Calculated properties

formula	system	theory	remark	result
aqueous cleavage of the Si-O bond of Si(OH)-O at a bridgehead of the cage Si(OSiH2O)3SiH (a cluster model of SiO2) by HF	3 additional explicit water molecules, 1 M etchant, associative mechanism	ωB97M-V/C-PCM//B3LYP-D4	this method missed its lab check	Gibbs energy of activation at 25 °C taken as the largest increase from the reactants or any preceding minimum 67.0 kJ/mol; log10 of the Eyring rate constant per bond (s⁻¹) at 25 °C and 1 M etchant 1.1
the reaction IrI3* → IrI2* + I* on Si-terminated IrSi(011) (axes b < a < c)	-	optB88-vdW//rev-vdW-DF2	the same calculation in rev-vdW-DF2 missed its lab check	transition-state energy relative to the adsorbed reactant 0.34 eV
a-InZnO (In:Zn = 1:1)	In atom (with a share of the trapped electrons; neighbours O at 2.17, 2.18, 2.19, 2.49 and 2.53 Å; nearest metal Zn at 2.98 Å; 1.95 Å from the defect) at an O vacancy (charge 0; the missing O was bonded to 2 In and 2 Zn; nearest metals Zn at 1.6 Å, In at 2.0 Å, Zn at 2.1 Å, In at 2.3 Å and Zn at 3.4 Å)	r2SCAN ΔSCF	not checked against measurements; a learned potential made the glass; it may ionize in a larger cell	In 3d XPS binding energy shift vs. the mean over In atoms in the defect-free film -0.05 eV
Re_Zr in freestanding 1L ZrNCl (β phase)	-	hybrid DFT (HSE06)	such sites, shapes and spins missed their lab check	total spin moment, charge state +2 1 μ_B; nearest-neighbor Re–N distance in charge state +2 1.79 angstrom; Re Bader charge, charge state +2 2.25 e; total spin moment, charge state +1 2 μ_B; nearest-neighbor Re–N distance in charge state +1 1.96 angstrom; Re Bader charge, charge state +1 2.08 e
aqueous [TiO(H3SiO4)(OH)2]⁻	tetrahedral, singlet, ligand bound by 1 O, protonated at O ×3; ligand, in any protonation state: silicate	B3LYP-D4/C-PCM with no outer waters	-	harmonic frequency of the highest-energy normal mode 3814 cm⁻¹
hydroxylated m-ZrO2(-111) with 4.5 bridging OH/nm²	reaction O-H* + SiMe3(NMe2) → O-SiMe3* + HNMe2 (SiMe3(NMe2) = (dimethylamino)trimethylsilane), cell footprint 1.33 nm², gas pressure set to 10 Pa	transition-state theory on optB88-vdW//r2SCAN+rVV10	r2SCAN+rVV10 missed its lab check on sticking probabilities; includes a rearrangement of the surface	Arrhenius activation energy of the surface reaction starting from the adsorbed state at 250 °C 0.83 eV; log10 of the rate constant from the adsorbed state in s⁻¹ at 250 °C 4.1
the reaction CH3OH* + O* → CH3O* + OH* on Mo(110)	-	rev-vdW-DF2	not checked against measurements	ΔE_rxn (species adsorbed separately) -0.46 eV
surface-hydroxylated m-HfO2(-111) (2.3 OH_t and 2.3 OH_br per nm²)	surface Hf atom (bonded to 6 O, and to O of the adsorbate; 1.7 Å below the adsorbate-free surface's top heavy atom) beside adsorbed atomic O, areal coverage of 0.76 per square nanometer	r2SCAN+rVV10	-	length of the shortest hafnium–oxygen bond 2.02 angstrom; longest Hf–O bond length 2.27 angstrom; Hf–O(ads) bond length 2.12 angstrom
am-In2O3	H atom (of a hydroxyl; nearest O at 0.978 and 2.22 Å; its O has In at 2.27 Å (which has 6 O), In at 2.33 Å (6 O)) at interstitial H (charge +1; as a hydroxyl; nearest metals In at 2.6 Å, In at 2.8 Å, In at 2.9 Å, In at 3.2 Å and In at 3.3 Å)	HSE06 on r2SCAN geometries	such values missed their lab check, which had only other elements; a learned potential made the glass	nuclear quadrupole coupling constant C_Q of ²H 0.267 MHz; η_Q 0.04
complex of Cl with a Si dangling bond (three Si neighbors) in the vicinity of the Si(001)/Al2O3 interface	top interface Al2O3/Si(001), no. 1, 0.9 Å on the Si side	HISS	one site in one model; the site was built around H, so may be tight; a lower structure may be missing; the passivant also bonds to other atoms; not checked against measurements	chlorine binding energy (positive when bound, relative to the free atom) for a charge-conserving reaction at q = 0 2.55 eV; energy gained on binding a free chlorine atom when the Fermi level lies at the valence band maximum of silicon 2.37 eV; binding energy E_b with respect to a free Cl atom (E_F at Si mid-gap, E_b > 0 if bound) 2.55 eV; E_b vs. free Cl atom (E_F = E_C of Si, positive if bound) 2.01 eV
a-InZnO (In:Zn = 1:3)	O atom (bonded to 1 In and 3 Zn; to 1 In and 4 Zn without the defect; 3.30 Å from the defect) at an O vacancy holding two H (charge +2; as one H on metal and a hydroxyl; the missing O was bonded to 1 In and 3 Zn; nearest metals Zn at 1.9 Å, Zn at 1.9 Å, In at 2.4 Å, Zn at 2.5 Å and Zn at 3.0 Å)	DFT (r2SCAN)	not checked against measurements; a learned potential made the glass; without the cell's charged background, about 0.2 eV higher per unit of positive charge; with the core hole its sign may differ	initial-state ΔBE(O 1s) vs. the O mean in the defect-free film -0.31 eV; defect-induced initial-state shift in the O 1s binding energy of the same atom 0.18 eV
Al2O3 on (0001)-oriented Al0.25Ga0.75N	Ga atom (bonded to 2 N at 1.84 to 1.85 Å and 1 O at 1.92 Å; 1.9 Å from the defect's centre; 1.5 Å into the Al0.25Ga0.75N from the interface at the Ga face (0001) of Al0.25Ga0.75N) at an N vacancy (charge +3; 1.5 Å into the Al0.25Ga0.75N from the interface at the Ga face (0001) of Al0.25Ga0.75N) in a stack	PBEsol ΔSCF on HSE06 geometries	atoms' shifts narrowly missed their lab check; one small model of the interface; the glass has partly ordered; includes a wider rearrangement of the stack; atoms move off their sites; not converged with the cell's size	ΔE_B(Ga 2p) with respect to the mean E_B inside the Al0.25Ga0.75N without the defect 2.14 eV; initial-state part of ΔE_B(Ga 2p) w.r.t. the mean E_B of interior sites in Al0.25Ga0.75N with the defect absent 2.08 eV
perovskite compound SrTiO3	(111)-oriented film under -2% biaxial strain, space group P-1	r2SCAN+rVV10	not checked against measurements	average bond length at the Sr sites 2.706 angstrom; minimum bond length around Sr 2.583 angstrom; effective number of neighbours coordinating strontium 11.4; Δr_max(Sr) from the ideal site 0.01 angstrom; average bond length at the Ti sites 1.937 angstrom; minimum bond length around Ti 1.932 angstrom
amorphous Si3N4 with 4.3 NH2 and 4.3 NH per nm²	butanethiol adsorbed, 1.16 nm² cell, gas at 10 Pa	transition-state theory on HSE06-D3(BJ)//r2SCAN+rVV10	not checked against measurements; one patch of a glass that a learned potential made; the slab has a lower form	base-10 logarithm of the equilibrium fractional coverage of the intact adsorbate at 250 °C, without reactions -5.5
N + Cr system (two neutral atoms in free space)	lowest state found, referenced to the free atoms	scalar-relativistic LDA	not checked against measurements	interatomic potential at 0.35 Å 994.0 eV; interatomic potential at 0.4 Å 715.4 eV; interatomic potential at 0.45 Å 522.9 eV; interatomic potential at 0.5 Å 380.9 eV; interatomic potential at 0.6 Å 201.1 eV; interatomic potential at 0.7 Å 105.4 eV
α-Ga2O3	Au_Ga center	DD-RSH-CAM	-	shortest Au–O bond length, q = +2 1.97 angstrom; Au dopant offset from the lattice site at q = +2 0.16 angstrom; shortest Au–O bond length, q = +1 1.99 angstrom; Au dopant offset from the lattice site at q = +1 0.11 angstrom; shortest Au–O bond length, q = 0 2.10 angstrom; Au dopant offset from the lattice site at q = 0 0.01 angstrom
(0001) surface of wurtzite CoO bearing 5.7 bridging OH groups per square nanometre, representing cobalt native oxide	reaction H2 → H* + H*, 1.40 nm² of surface per supercell	HSE06-D3(BJ)//r2SCAN+rVV10	not checked against measurements	ΔE, separated reactants → adsorbed products -0.23 eV
TaF4 adsorbate on an ε-TaN(10-11) slab with N termination	-	optB88-vdW//rev-vdW-DF2	the same calculation in rev-vdW-DF2 missed its lab check on binding energies	harmonic free energy of adsorption at 10 Pa and 200 °C -3.06 eV; harmonic free energy of adsorption at 10 Pa and 300 °C -2.76 eV; harmonic free energy of adsorption at 10 Pa and 400 °C -2.47 eV
reaction HCl* → Cl* + H* on Si-terminated tetragonal MoSi2(112) precovered with 8.1 Cl per nm²	slab area 1.24 × 10⁻¹⁴ cm² per cell	RPBE//rev-vdW-DF2	the surface itself rearranges; the layer has a lower arrangement that the search missed; counts from the reactant's rearranged layer; the top may be too high, as its layer is in a higher form than the reactant's; may include a further rebuilding of the surface	reverse activation barrier from the separately adsorbed products 1.27 eV
an O vacancy near the interface of amorphous SiO2 on amorphous InGaZnO4	1.2 Å into the amorphous InGaZnO4 from interface 2, at a site bonded to 3 In	hybrid DFT (HSE06)	one site in one model; one charge is only metastable; the glass itself may hold the carrier; not converged with the cell's size; an unsure charge correction; this method missed its lab check	thermodynamic charge-state transition energy (0/-2) measured from the valence band top of amorphous InGaZnO4 3.05 eV; (0/-2) charge transition level below the CBM of amorphous InGaZnO4 -0.43 eV; thermodynamic charge-state transition energy (0/-2) measured from the valence band top of amorphous SiO2 4.21 eV; (0/-2) charge transition level below the CBM of amorphous SiO2 3.26 eV
gaseous SrMe	name: methylstrontium	ωB97X-D3(BJ)	-	E_ZPE 0.883 eV; min. harmonic vib. freq. 355 cm⁻¹; max. harmonic vib. freq. 3041 cm⁻¹
low quartz (SiO2)	Tc_Si center, minimum-energy configuration at every charge state	DD-r2SCAN	not checked against measurements	relaxation volume of the defect with charge -1, electron chemical potential at the VBM 32.9 Å3; relaxation volume in charge state -1 with the Fermi level at the conduction band minimum 12.2 Å3
2H-WS2	C_S-V_W, 2H polytype, at the measured lattice, charge -2, atom: C with 2 S at 1.79 Å and 2 W at 2.13 to 2.25 Å, part of the defect	HSE06 ΔSCF on r2SCAN geometries	such values missed their lab check	C 1s XPS chemical shift vs. C on the S site (q = -2) 2.51 eV
InGaZnO4 in a low-density amorphous state at 5.53 g/cm³	Ga atom (bonded to 4 O; 3.68 Å from the defect) at interstitial H (charge -1; as H on metal; nearest metals In at 1.8 Å, In at 2.0 Å, In at 3.3 Å, Zn at 3.4 Å and Ga at 3.4 Å)	DFT (r2SCAN)	such values missed their lab check; a learned potential made the glass; usually not the lowest form at this charge	⁷¹Ga QCC (C_Q) 12.2 MHz; η_Q 0.83